Calculated properties

compound  symmetry  system  theory  result  experiment
copper (Cu)  Fm-3m  uniaxially strained by +1% along [111]  GGA-PBEsol  lattice constant a 3.568 Å; density 9.291 g/cm³; mean distance to the nearest neighbour 2.513 Å; shortest distance from Cu to its first shell of neighbours 2.513 Å; longest distance from Cu to its first shell of neighbours 2.534 Å; mean transverse strain -0.249 %  unstrained Cu (Fm-3m): density 8.93 g/cm³ (wire); unstrained Cu (fcc, Fm-3m): a = 3.61 Å (298 K)
SnZnO2  Pm  at 0.5 GPa  rev-vdW-DF2  lattice constant a 4.555 Å; lattice constant b 3.309 Å; lattice constant c 5.312 Å; density 4.927 g/cm³; mean distance to the nearest neighbour 1.958 Å; shortest distance from O to its first shell of neighbours 1.911 Å  -